| compound | symmetry | functional | computed band gap [eV] | experiment |
|---|---|---|---|---|
| trigonal BeAl2O4 (beryllium aluminum oxide) | No. 164 | DD-RSH-CAM | 10.40 | BeAl2O4 (chrysoberyl, Pnma): band gap 9.0 eV (single crystal) |
| tetragonal TlYW2O8 | No. 82 | HSE06 | 2.89 | - |
| monoclinic K2BaV2(PO4)4 | No. 12 | r2SCAN+U | 1.34 | - |
| monoclinic Cu5AuGa2Al4O12 | No. 10 | HSEsol | 2.99 | - |
| orthorhombic HgSi6O12 | No. 36 | HSE06 | 3.89 | - |
| triclinic AgTiTaO5 | No. 2 | HSE06 | 3.65 | - |
| triclinic U4V2O13(SeO4)4 | No. 2 | HSE06 | 3.78 | - |
| AgSi2P3 | Cc | HSE06 | 0.88 | - |
| La3AsS3 | R3c | HSE06 | 1.45 | - |
| Cs2HfO3 | Cmce | HSE06 | 4.76 | - |
| tetragonal Ba3Hf2O7 | No. 139 | HSE06 | 5.18 | - |
| tetragonal CdBeTe2 | No. 122 | G0W0 with spin-orbit coupling | 2.75 | - |